Simulation summary

MgHf3N [Cmcm], H interstitial
functional: r2SCAN meta-GGA
binding energy of one added H atom: 0.83 eV
volume that one added H atom takes up: 1.4 Å³
change of the cell's net moment with one H atom added: 0.00 μB

La2GeS5 [P21/c]
functional: r2SCAN meta-GGA
electronic permittivity by r2SCAN: 6.53

HoMoO4Cl [C2/m]
functional: r²SCAN+rVV10
shear modulus: 22 GPa
Young's modulus: 62 GPa

AlB2-type tantalum diboride, single strontium impurity atom
functional: r2SCAN meta-GGA
heat of solution of Sr: 1.81 eV
heat of solution of Sr at saturation: 2.76 eV
change of volume by one atom of Sr: 9.3 Å³